Computed values

the gas-phase reaction Ni(dmamp)2 + H2O → Ni(OH)(dmamp) + Hdmamp (dmamp: 1-dimethylamino-2-methyl-2-propoxo) was studied in transition-state theory on ωB97M-V//PBE0-D3(BJ) (remark: not checked against measurements; the saddle lies below the separated products; a ground state's spin is unsure; spin-contaminated; the products need a change of spin; the barrier from the reactants' complex may be much higher), where its log10 of the rate per molecule in s⁻¹ at a co-reactant partial pressure of 100 Pa and 200 °C equals -1.3, its log10 of the rate per molecule in s⁻¹ at a co-reactant partial pressure of 100 Pa and 300 °C equals -0.7 and its log10 of the rate per molecule in s⁻¹ at a co-reactant partial pressure of 100 Pa and 400 °C equals -0.2. Within transition-state theory on ωB97M(2)//PBE0-D3(BJ), the gas-phase reaction Ni(acac)2 + H2 → NiH(acac) + Hacac (acac: acetylacetonato) (remark: not checked against measurements; the saddle lies below the separated products; a ground state's spin is unsure; the products need a change of spin; oxidative addition wasn't searched) is found to have a log10 of the rate per molecule in s⁻¹ at a co-reactant partial pressure of 100 Pa and 200 °C of -9.6, a log10 of the rate per molecule in s⁻¹ at a co-reactant partial pressure of 100 Pa and 300 °C of -6.8 and a log10 of the rate per molecule in s⁻¹ at a co-reactant partial pressure of 100 Pa and 400 °C of -5.1. the gas-phase reaction Ge(dmamp)2 + H2O → Ge(OH)(dmamp) + Hdmamp (dmamp: 1-dimethylamino-2-methyl-2-propoxo) was studied in transition-state theory on PBE0-D3(BJ) (remark: not checked against measurements; the barrier from the reactants' complex may be much higher), where its log10 of the rate per molecule in s⁻¹ at a co-reactant partial pressure of 100 Pa and 200 °C equals -3.9, its log10 of the rate per molecule in s⁻¹ at a co-reactant partial pressure of 100 Pa and 300 °C equals -2.9 and its log10 of the rate per molecule in s⁻¹ at a co-reactant partial pressure of 100 Pa and 400 °C equals -2.1. the gas-phase reaction SiMe2(NMe2)2 + H2O → SiMe2(NMe2)(OH) + HNMe2 was studied in transition-state theory on CCSD(T)//PBE0-D3(BJ) (remark: not checked against measurements; the barrier from the reactants' complex may be much higher), where its log10 of the rate per molecule in s⁻¹ at a co-reactant partial pressure of 100 Pa and 200 °C equals -8.0, its log10 of the rate per molecule in s⁻¹ at a co-reactant partial pressure of 100 Pa and 300 °C equals -6.3 and its log10 of the rate per molecule in s⁻¹ at a co-reactant partial pressure of 100 Pa and 400 °C equals -5.0. the gas-phase reaction TaMe5 + H2O → TaMe4(OH) + CH4 was studied in transition-state theory on ωB97M-V//PBE0-D3(BJ) (remark: not checked against measurements; the barrier from the reactants' complex may be much higher), where its log10 of the rate per molecule in s⁻¹ at a co-reactant partial pressure of 100 Pa and 200 °C equals 0.9, its log10 of the rate per molecule in s⁻¹ at a co-reactant partial pressure of 100 Pa and 300 °C equals 1.2 and its log10 of the rate per molecule in s⁻¹ at a co-reactant partial pressure of 100 Pa and 400 °C equals 1.4. Within transition-state theory on ωB97M-V//PBE0-D3(BJ), the gas-phase reaction SiH2I2 + H2O → SiH2I(OH) + HI (remark: not checked against measurements; the barrier from the reactants' complex may be much higher) is found to have a log10 of the rate per molecule in s⁻¹ at a co-reactant partial pressure of 100 Pa and 200 °C of -2.4, a log10 of the rate per molecule in s⁻¹ at a co-reactant partial pressure of 100 Pa and 300 °C of -1.5 and a log10 of the rate per molecule in s⁻¹ at a co-reactant partial pressure of 100 Pa and 400 °C of -0.9. Within transition-state theory on r²SCAN-D4//PBE0-D3(BJ), the gas-phase reaction InMe2Cl + NH3 → InMeCl(NH2) + CH4 (remark: not checked against measurements; the barrier from the reactants' complex may be much higher) is found to have a log10 of the rate per molecule in s⁻¹ at a co-reactant partial pressure of 100 Pa and 200 °C of -5.1, a log10 of the rate per molecule in s⁻¹ at a co-reactant partial pressure of 100 Pa and 300 °C of -3.7 and a log10 of the rate per molecule in s⁻¹ at a co-reactant partial pressure of 100 Pa and 400 °C of -2.7. the gas-phase reaction Al(NEtMe)3 + NH3 → Al(NH2)(NEtMe)2 + HNEtMe was studied in transition-state theory on PBE0-D3(BJ) (remark: not checked against measurements; the saddle lies below the separated products; the reactants first form a complex; the barrier from the reactants' complex may be much higher), where its log10 of the rate per molecule in s⁻¹ at a co-reactant partial pressure of 100 Pa and 200 °C equals 6.4, its log10 of the rate per molecule in s⁻¹ at a co-reactant partial pressure of 100 Pa and 300 °C equals 5.6 and its log10 of the rate per molecule in s⁻¹ at a co-reactant partial pressure of 100 Pa and 400 °C equals 5.1.